Simulation summary

clean Ru(0001) surface, tricarbonyl(trimethylenemethane)ruthenium adsorbed on a full inhibitor layer of trichloro(propyl)silane (bound by Si(nPr)Cl3 → SiC3H7Cl* + 2 Cl*; 1.3 per nm²), 1.57 nm² surface unit cell, gas-phase pressure of 10 Pa | transition-state theory on optB88-vdW//r2SCAN+rVV10 (remark: not checked against measurements; the inhibitors move aside, over an unknown barrier; with estimated vibrations) | log10 θeq of the intact molecule at 250 °C, neglecting reactions -2.6